| compound | symmetry | functional | remark | result | observed |
|---|---|---|---|---|---|
| Be2 Mg1 Se3 | Cmc21 | r2SCAN+rVV10 | - | net magnetization 0.00 μB/atom | - |
| ThPaBi | I4/mmm | r2SCAN+rVV10 | the magnetic order is undecided | largest atomic magnetic moment 0.54 μ_B; saturation magnetization 0.09 T; absolute DOS spin polarization at E_F 25 %; min(E_non-FM) − E_FM 1 meV per magnetic atom | - |
| magnesium hydroxide (Mg(OH)2) | Pna21 | r2SCAN+D3 | - | mass per unit volume 2.57 g/cm^3; formation energy with respect to competing phases 50 meV atom⁻¹ | Mg(OH)2 (hexagonal, P-3m1): density = 2.36 g/cm³ (298 K) |
| europium(II) phosphate (Eu3(PO4)2) | R-3m | PBE | - | largest atomic magnetic moment 6.78 μ_B; saturation magnetization 1.43 T; min(E_non-FM) − E_FM 1.4 meV per magnetic atom | - |
| F6 K1 Na1 Se1 | P21/m | r²SCAN | - | mass per unit volume 2.85 g/cm^3; formation energy with respect to competing phases 59 meV atom⁻¹; E_coh 3.42 eV/atom | - |
| lithium orthotantalate (Li3TaO4) | I-43m | HSE06 | - | net magnetization 0.00 μB/atom | - |
| F6 Na1 Rb2 Y1 | Fm-3m | PBE | - | formation energy -3.32 eV/atom | - |
| Cl16 Ga4 Hg11 P4 | C2/m | r2SCAN+rVV10 | - | net magnetization 0.00 μB/atom | - |
| La2LuTiO6 | P21/c | r²SCAN | - | mean atomic volume 13.5 Å^3/atom | - |
| Dy4 Nd2 O9 | Cm | r²SCAN | - | formation energy -3.79 eV/atom | - |
| Bi1 Cu1 Ra2 Se4 | Cmc21 | r2SCAN+rVV10 | - | mass per unit volume 7.07 g/cm^3; formation energy with respect to competing phases 24 meV atom⁻¹; E_coh 3.89 eV/atom | - |
| sodium manganate (Na2MnO4) | Fddd | r2SCAN+U | - | net magnetization 0.00 μB/atom | - |